First-principles data

4H-SiC (P63mc), Re on C's site, 4H polytype, quasi-cubic (k) C site, charge +3, Re relaxed off the site by DFT (PBEsol) (remark: from a small supercell, whose images affect the defect strongly) → minimum principal value of the onsite force-constant tensor Φ_ii of the rhenium atom 17.4 eV/Å², on-site IFC of Re (intermediate axis) 27.8 eV/Å², on-site spring constant k_max of rhenium in the direction of greatest stiffness 32.3 eV/Å²